First-principles data

The N-Ti pair (N<sub>i</sub>–Ti<sub>Si</sub>) in 4H-SiC (4H polytype, charge +2, spin 1/2, on the quasi-cubic site of Si, about Cs symmetry, nucleus: Si with 4 C at 1.84 to 1.90 Å, 2.69 Å from the atom with the most spin, mean of 2 alike) was studied in r2SCAN on HSE06 geometries (remark: the isotropic part lacks core polarization), where its ²⁹Si isotropic hyperfine coupling constant equals -68.9 MHz and its anisotropic ²⁹Si hyperfine constant b (A∥ = a + 2b) equals -13.8 MHz.
Within r2SCAN on HSE06 geometries, Hf on Al's site next to La on Al's site in alpha-Al2O3 [R-3c] (charge +2, spin 1/2, about C1 symmetry, nucleus: O with 3 Al at 1.87 to 1.94 Å, 1 O at 2.08 Å and 1 La at 2.21 Å, 2.08 Å from the atom with the most spin) is found to have a C<sub>Q</sub>(¹⁷O) of -4.88 MHz and a Voronoi atomic spin population ρ of 0.346 electrons.
Within transition-state theory on r2SCAN+rVV10, the reaction GaCl3(g) → GaCl2* + Cl* (dissociative adsorption; GaCl2 goes to the As atom and Cl to the Al atom) at two bonded surface atoms (bare Al and bare As) on AlAs(110) (clean surface) (1.36 nm² supercell) (remark: this method missed its lab check on barriers; the saddle may be that of another motion) is found to have a log10 of the first-order rate constant in s⁻¹ for barrier crossing from the adsorbed state at 400 °C of 7.5, a log10 of the first-order rate constant in s⁻¹ for barrier crossing from the adsorbed state at 550 °C of 8.5 and a log10 of the first-order rate constant in s⁻¹ for barrier crossing from the adsorbed state at 700 °C of 9.2.
Within r2SCAN+rVV10 on rescaled rev-vdW-DF2 geometries, subsurface F interstitial in Nb(110) (most stable subsurface site within 2.15 Å of the surface, 1.6 F per nm²) (remark: the same calculation in rev-vdW-DF2 missed its lab check on pure metals) is found to have a ΔE<sub>abs</sub> = E(host + F) + ½ E(H<sub>2</sub>, gas) − E(host) − E(HF, gas) of 1.20 eV and an energy difference ΔE with respect to F at the surface adsorption site of 3.52 eV.
the reaction Al(C2H5)3* → Al(C2H5)2* + C2H5* on Al-terminated Al3Ti(110) precovered with 2.9 N(CH3)2 per nm² (1.4 nm² cell) was studied in harmonic transition-state theory on r2SCAN+rVV10//rev-vdW-DF2 (remark: the same calculation in rev-vdW-DF2 missed its lab check on clean surfaces' barriers; any barrier to entering the layer is left out; may be too fast, as any rise to the separated fragments isn't counted), where its log10(reaction probability per collision from the gas) at 300 °C, site blocking by the layer ignored equals -3.2.
Within HSE06, Ni on Zn's site in zinc-blende ZnS [F-43m] (in its lowest form at each charge) (remark: not checked against measurements) is found to have an ε(0/-1) − E<sub>VBM</sub> at ΔV/V = -1.5% (hydrostatic) of 2.326 eV, an ε(0/-1) − E<sub>VBM</sub> at ΔV/V = +1.5% (hydrostatic) of 2.362 eV, an E<sub>v</sub>-referenced 0/-1 charge-state transition energy at -2% biaxial strain in the (001) plane, most favourable orientation of 2.269 eV, an E<sub>v</sub>-referenced 0/-1 charge-state transition energy at +2% biaxial strain in the (001) plane, most favourable orientation of 2.257 eV, a thermodynamic transition level (0/-1) relative to the valence band maximum, uniaxial stress along [110] giving -1% strain, energetically preferred orientation of 2.299 eV and a thermodynamic transition level (0/-1) relative to the valence band maximum, uniaxial stress along [110] giving +1% strain, energetically preferred orientation of 2.335 eV.
The band of the skeletal bend at C bonded to three C and Hf (mixed with the skeletal bend at CH bonded to two C and Hf; 2 modes per cell) at the reacting site after the step O-H* + Hf(MeCp)2Me(OMe) → O-Hf(MeCp)2Me* + MeOH on α-cristobalite SiO<sub>2</sub>(101) with a single-silanol density of 4.9 nm⁻² (cell area 1.6 nm²) was studied in PBEsol (remark: such values missed their lab check in r2SCAN+rVV10; the product may have lower forms), where its intensity-weighted ⟨ν̃_harm⟩ equals 615 cm⁻¹.
Within transition-state theory with Eckart tunneling on ωB97M-V//ωB97X-D3(BJ), the gas-phase reaction MoCl<sub>5</sub> + CH<sub>3</sub>CH<sub>2</sub>OH → Mo(CH<sub>3</sub>CH<sub>2</sub>O)Cl<sub>4</sub> + HCl (remark: this method missed its lab check on rates) is found to have a log10 k at 100 °C (high-pressure limit, k in cm³ molecule⁻¹ s⁻¹) of -15.1, a log10 k at 200 °C (high-pressure limit, k in cm³ molecule⁻¹ s⁻¹) of -15.1, a log10 k at 300 °C (high-pressure limit, k in cm³ molecule⁻¹ s⁻¹) of -15.1 and a log10 k at 400 °C (high-pressure limit, k in cm³ molecule⁻¹ s⁻¹) of -15.1.
The vacancy-Y pair (V<sub>O</sub>–Y<sub>Zr</sub>) in ordered Hf<sub>0.5</sub>Zr<sub>0.5</sub>O<sub>2</sub> [Pc, no. 7] (at an O site coordinated by 1 Hf and 2 Zr (mean distance 2.11 Å), magnetic moment 1 μB in charge state +2 and 0 μB in charge state +1) was studied in r2SCAN (remark: one charge would lose its carrier to a band; the host also self-traps holes; from an extrapolated curve; such barriers missed their lab check, and real ones can be far lower), where its hole capture barrier E<sub>b</sub> (classical, CCD, initial charge state q = +1) equals 0.30 eV and its hole capture barrier from Marcus theory (initial charge state +1) equals 0.32 eV.
Within PBEsol ΔSCF on r2SCAN+rVV10 geometries, a surface Mo atom (bonded to 10 Mo, and to I of the adsorbate; level with the adsorbate-free surface's top heavy atom; one of 2 alike) beside intact adsorbed HI on Mo(110) (clean surface) (surface concentration Γ = 0.89 nm⁻²) (remark: its lab check passed, but had no case like this; at best metastable, as a reacted form is lower) is found to have a Mo 3d5/2 BE (vs. E<sub>F</sub>, one-point calibration to experiment) of 227.69 eV and a XPS chemical shift of Mo 3d5/2 from the substrate component of -0.21 eV.
Sb on Ta's site in amorphous Ta39Al14N47 (mean over sites) was studied in r2SCAN (remark: not checked against measurements; a learned potential made the glass; some hops don't start from their lowest state; some hops differ from the host atom's; sites were chosen for an easy hop of the host's atom), where its vacancy binding energy, E<sub>b</sub>, with a neighbouring Ta vacancy (positive if attractive) equals -0.28 eV and its relative activation energy for vacancy hopping vs Ta (barrier difference less binding) equals -0.15 eV.
Within r2SCAN on HSE06 geometries, the Nb-F pair (Nb<sub>Hf</sub>–F<sub>O</sub>) in monoclinic HfO<sub>2</sub> [P2<sub>1</sub>/c, no. 14] (charge -1, spin 1/2, on the O site with 3 Hf at a mean 2.08 Å, about C1 symmetry, nucleus: O with 3 Hf at 2.12 to 2.20 Å and 1 Nb at 2.28 Å, 2.28 Å from the atom with the most spin) (remark: this charge is never the stable one; in a test radical the isotropic part was over 25% off the all-electron value) is found to have a Fermi contact hyperfine coupling a<sub>iso</sub> of ¹⁷O of -2.20 MHz and an A<sub>dip</sub>(¹⁷O) (A∥ = A<sub>iso</sub> + 2A_dip) of -3.61 MHz.
CH<sub>2</sub>C(CH)N(ads) → CH<sub>2</sub>CCH(ads) + N(ads) on Al/Cu-terminated θ-CuAl<sub>2</sub>(101) was studied in optB88-vdW//rev-vdW-DF2 (remark: the same calculation in rev-vdW-DF2 missed its lab check; the surface itself rearranges), where its activation energy from the adsorbed reactant equals 0.92 eV.
Within DD-RSH-CAM, Zr at the In position (Zr<sub>In</sub>) in ordered In<sub>0.5</sub>Al<sub>0.5</sub>P [P-4m2, no. 115] (remark: less sure for a partly filled d or f shell; a lower state may be missing; a charge may not be stable; this method missed its lab check) is found to have a transition level ε(−1/0) measured from the VBM of 2.32 eV and a transition level ε(−1/0) measured down from the CBM of 0.05 eV.
gaseous TiCl3(dmp) (name: trichloro(3-dimethylaminopropyl)titanium) was studied in ωB97X-D3(BJ), where its C–Ti–N angle equals 77 degrees, its θ<sub>min</sub>(Cl–Ti–Cl) equals 97 degrees, its θ<sub>max</sub>(Cl–Ti–Cl) equals 119 degrees, its θ<sub>min</sub>(Cl–Ti–N) equals 85 degrees and its largest angle subtended at Ti by Cl and N equals 164 degrees.
Within HSE06, an O vacancy with added 2 H near the interface of amorphous HfO2 on amorphous InGa3Zn2O8 (1.4 Å into the amorphous InGa3Zn2O8 from interface 1) (remark: one site in one model; includes a wider rearrangement of the stack; a lower structure may be missing; the passivant doesn't stay bonded at the defect; not checked against measurements) is found to have an E<sub>reaction</sub> (passivation, H<sub>2</sub> reservoir) at E<sub>F</sub> = E<sub>midgap</sub> of amorphous InGa<sub>3</sub>Zn<sub>2</sub>O<sub>8</sub>, negative for exothermic of -3.66 eV.
Within collision-limit rate theory on PBE0-D3(BJ)//ωB97X-D3(BJ), the gas-phase ligand exchange Hf(CH3)3I + Al(CH3)3 → Hf(CH3)4 + Al(CH3)2I (remark: not checked against measurements; no saddle was found, and the real rate may be far lower) is found to have a decadic logarithm of an upper limit on the reaction rate constant in cm³ per molecule per second at 100 °C in the high-pressure limit of -14.7, a decadic logarithm of an upper limit on the reaction rate constant in cm³ per molecule per second at 200 °C in the high-pressure limit of -13.5, a decadic logarithm of an upper limit on the reaction rate constant in cm³ per molecule per second at 300 °C in the high-pressure limit of -12.7 and a decadic logarithm of an upper limit on the reaction rate constant in cm³ per molecule per second at 400 °C in the high-pressure limit of -12.1.
interstitial O<sub>2</sub> in amorphous In-Ga-O (In:Ga = 3:1) (void-adjacent site where it sits as triplet O<sub>2</sub> in charge state 0, neither O bonded to a metal) was studied in HSE06 (remark: a learned potential made the glass; not checked against measurements, and a related check on crystals missed; one site in one model), where its correlation energy U including structural relaxation equals 0.23 eV.
Within r2SCAN, Sb on Ge's site next to interstitial O in diamond-cubic Ge [Fd-3m] (at the measured lattice, charge +1, atom: O with 2 Ge at 1.79 to 1.80 Å, part of the defect) is found to have a ground-state Bader charge of O of -1.22 e.
a freestanding (100)-oriented cubic Fm-3m ZrO<sub>2</sub> thin film with a thickness of 6 cation layers (H<sub>2</sub>O uptake: 2 per 26 Å² per face) was studied in r2SCAN+rVV10 (remark: not checked against measurements; the film left that phase as it relaxed, and what it became depends on the search; sensitive to the arrangement of H), where its average bond length of OH bonded to 2 cations on the surface with the lower vacuum level equals 2.21 Å and its mean QTAIM charge of OH bonded to 2 cations at the surface with the lower vacuum energy level equals -0.68 e.
Within r2SCAN+rVV10, the etch step (*Si)(*SiF)2SiF + Cl2(g) → (*Si)(*SiF)SiClF + *SiClF (Cl2 breaking the Si-Si chain bond) on Si(110), with one F on each top Si atom (1.25 nm² cell) is found to have a length of the shorter of the two Si-Cl bonds formed, in the product of 2.03 Å and a longer new Si-Cl bond, product-state length of 2.03 Å.
the process e⁻ + Mg(OH)(Me-amd)(g) → Mg(OH)⁺(g) + Me-amd(g) + 2 e⁻ (Me-amd: N,N'-dimethylacetamidinato) was studied in ωB97M-V//ωB97X-D3(BJ) (remark: not checked against measurements), where its thermochemical threshold E<sub>th</sub>(0 K) equals 11.69 eV.
Within harmonic transition-state theory on r2SCAN+rVV10//rev-vdW-DF2, the surface step Ru(C2H5)F4* + H* → RuF4* + C2H6* on the Al/Ru-terminated (110) face of RuAl (remark: the same calculation in rev-vdW-DF2 missed its lab check on barriers; the energy of spin polarization is rev-vdW-DF2's; only an estimate, as no saddle converged; the slab's lower magnetic state isn't used) is found to have a lg(k<sub>f</sub>/s⁻¹) at 200 °C, site-normalised, unit coverages of -9.1, a lg(k<sub>f</sub>/s⁻¹) at 300 °C, site-normalised, unit coverages of -5.0, a lg(k<sub>f</sub>/s⁻¹) at 400 °C, site-normalised, unit coverages of -2.2 and a log10 of the reverse reaction rate per site in s⁻¹ at unit coverages and 300 °C of -5.5.
A Ga atom (bonded to 4 O at 1.84 to 1.90 Å) in amorphous In-Ga oxide (In:Ga = 2:1) (defect-free, quenched sample 5) was studied in r2SCAN with semicore states (remark: such values missed their lab check; a learned potential made the glass), where its nuclear quadrupole coupling constant C_Q of ⁷¹Ga equals 17.0 MHz.
Al3Sc [Pm-3m] (L12 structure, in compression along [110], other stresses relaxed) was studied in r2SCAN, where its compressive load per unit instantaneous area at 12% axial shortening equals 39.7 GPa, its compressive load per unit instantaneous area at 14% axial shortening equals 50.5 GPa and its compressive load per unit instantaneous area at 16% axial shortening equals 63.7 GPa.
the reactant complex (RC) of the protolysis Ti(OH)Br<sub>3</sub>(g) + H<sub>2</sub>O(g) → Ti(OH)<sub>2</sub>Br<sub>2</sub>(g) + HBr(g) (multiplicity = 1) was studied in PBE0-D3(BJ)//ωB97X-D3(BJ) (remark: not checked against measurements), where its enthalpy at 298 K with respect to the infinitely separated reactants equals -33.6 kJ/mol.
Within r2SCAN, a Ga atom (bonded to 4 O; 3.98 Å from the defect) at an O vacancy (charge 0; the missing O was bonded to 2 In and 2 Ga; nearest metals Ga at 1.6 Å, In at 2.0 Å, In at 2.2 Å, Ga at 2.2 Å and Zn at 3.5 Å) in amorphous multicomponent oxide with In, Ga and Zn cations in a mole ratio of 2:3:1 (remark: such values missed their lab check; a learned potential made the glass) is found to have a nuclear quadrupole coupling constant C_Q of ⁷¹Ga of 19.5 MHz and an electric field gradient asymmetry parameter of 0.52.
Within ωB97M-V/SMD//B3LYP-D4, the aqueous oxidation of the Si-H bond of Si(OSiH3)(SiH3)2-H (a cluster model of silicon's native oxide) by H2O2 with NH3 (3 further explicit waters, etchant at 1 mol/L, its parts already together, multistep oxidation) (remark: this method missed its lab check; probably too high, as this functional overestimates saddles with a long O-O bond) is found to have a gas-phase electronic contribution to the activation free energy at 25 °C of 32.2 kJ/mol, an implicit solvation contribution to the free energy barrier at 25 °C of -11.2 kJ/mol, a zero-point energy contribution to the Gibbs free energy of activation at 25 °C of 3.8 kJ/mol, a thermal enthalpy contribution to the Gibbs free energy of activation at 25 °C of -0.5 kJ/mol and an entropic contribution (−TΔS‡) to the Gibbs free energy of activation at 25 °C of 58.2 kJ/mol.
Within r2SCAN, a Ge dangling bond, two Ge and one Si backbonds, near the SiO<sub>2</sub>/Si<sub>0.25</sub>Ge<sub>0.75</sub>(001) interface with relaxed Si<sub>0.25</sub>Ge<sub>0.75</sub> (0.5 Å into the Si0.25Ge0.75 from interface 2, total charge +1, reaction: Ge-H → bare Ge + H in a nearby bond) (remark: one path at one site in one model; a carrier stays in the bands, so the reacting atoms have another charge; the same calculation in HSE06 missed its lab check) is found to have an energy difference between final and initial states, E<sub>f</sub> − E<sub>i</sub> of 1.37 eV.
The band of the Ti-Cl stretch of Cl bonded to Ti (mixed with the Ti-Cl stretch of Cl bonded to Ga and Ti; Zn-O stretch of OH bonded to two Zn; the lower in wavenumber of 2 such; one mode per cell) at the reacting site after the step O-H* + TiCl4 → O-TiCl3* + HCl on amorphous InGaZnO<sub>4</sub> surface with 6.9 OH groups per nm² (cell area 1.2 nm²) was studied in rev-vdW-DF2 (remark: not checked against measurements; one small patch, and a learned potential made the glass; the product may have lower forms; less sure, as it couples to atoms that were held), where its IR intensity per cell from the dynamic dipole normal to the surface equals 17 km/mol.
Within TASK on r2SCAN geometries, cerium-doped anatase TiO<sub>2</sub> (I41/amd), 6.25% Ti-site substitution, 1.8×10²¹ cm⁻³ (periodically repeated neutral dopants, lattice constants fixed at the undoped r2SCAN values, no SOC) (remark: not checked against measurements) is found to have a mean energy of the Ce f level in the conduction band (above the valence band edge) of 3.47 eV, a bottom of the Ce f level in the conduction band (above the valence band edge) of 3.13 eV, a top of the Ce f level in the conduction band (above the valence band edge) of 3.75 eV, a filling of the Ce f level in the conduction band of 0.0 % and a share on Ce of the Ce f level in the conduction band of 83 %.
Within r2SCAN, interstitial Pt (Pt<sub>i</sub>) in α-CaF<sub>2</sub> (remark: the guest may have taken a host atom's site) is found to have a r<sub>min</sub>(Pt–F), charge state q = +4 of 1.92 Å and a r<sub>min</sub>(Pt–F), charge state q = +3 of 1.97 Å.